Calculated properties

Compound  Theory  Minimum adsorbate–surface C–Ir distance [Å]  Longest C–C bond in the adsorbed species [Å]
CCHCHCHCHC adsorbed on Ir(111)  rev-vdW-DF2  2.00  1.50